Simulation summary

formula & space group & system & functional & remark & result \\
\hline
alpha-gallium nitride & - & zinc-vacancy pair ($\mathrm{Zn_{Ga}}$–$\mathrm{V_{N}}$), defect charge of +2 & r²SCAN & such values missed their lab check & average change in nitrogen 1s binding energy from its perfect-crystal value for 3 atoms 2.4 Å from the defect center (initial-state approximation) 0.43 eV; average change in nitrogen 1s binding energy from its perfect-crystal value for 3 atoms 3.4 Å from the defect center (initial-state approximation) 1.08 eV; average change in nitrogen 1s binding energy from its perfect-crystal value for 2 atoms 3.9 Å from the defect center (initial-state approximation) 1.05 eV; average change in nitrogen 1s binding energy from its perfect-crystal value for 2 atoms 4.2 Å from the defect center (initial-state approximation) 1.10 eV \\
β-Si3N4 & P63/m & Hf on Si's site, charge 0 & r²SCAN & such values missed their lab check & initial-state N 1s core-level binding-energy shift relative to the perfect crystal, averaged over 2 atoms 2.0 Å from the defect center (3rd highest value among 3 site types at that distance) -0.67 eV; N 1s BE shift vs. defect-free bulk in the initial-state approximation (single atom 2.0 Å from the defect centre, 2nd highest in value of 3 environments at this distance) -0.57 eV; initial-state ΔE$_{B}$(N 1s), defective minus perfect crystal, for a single atom 2.0 Å from the defect centre (highest signed value of 3 site types there) -0.35 eV; initial-state N 1s BE shift vs. pristine bulk (one atom, 2.8 Å from defect center) 0.52 eV; initial-state Si 2p core-level binding energy shift relative to the pristine crystal, averaged over 2 atoms at 3.0 Å from the defect center (lower value of 2 inequivalent site types at that distance) -0.18 eV; Si 2p BE shift vs. defect-free bulk in the initial-state approximation (single atom 3.0 Å from the defect centre, higher-valued of 2 environments at this distance) -0.05 eV \\
wurtzite aluminum nitride & - & nitrogen interstitial, defect charge of +3 & r²SCAN & such values missed their lab check & initial-state N 1s BE shift vs. pristine bulk (one atom, 4.4 Å from defect center) 2.04 eV \\
Si2N2O & Cmc21 & Ti on Si's site, charge 0 & r²SCAN & such values missed their lab check & initial-state N 1s BE shift vs. pristine bulk (one atom, 3.6 Å from defect center) 0.04 eV; initial-state N 1s BE shift vs. pristine bulk (one atom, 5.0 Å from defect center) 0.09 eV \\